## DyKMo$_2$O$_8$ [Pbcn]
r2SCAN results
c-axis hole mass m$_h$,c: 2.1 m_0
m$_h$* (∥ a): 3.0 m_0

## H$_6$NPSe$_2$ [Cmme]
r²SCAN+rVV10 results
m$_h$* (∥ b): 0.29 m_0
c-axis hole mass m$_h$,c: 0.59 m_0
m$_h$* (∥ a): 16 m_0